First-principles data

Compound & Space group & System & Theory & Remark & Result \\
\hline
alpha-SnS & Pnma & - & r2SCAN & without LO-TO splitting & highest optical phonon frequency at Γ 295 cm⁻¹ \\
monoclinic Li$_{2}$HgSnSeTe$_{3}$ & Cm & [010] axis strained uniaxially by +0.8% & HSE06 & - & theoretical E$_{gap}$ 1.23 eV \\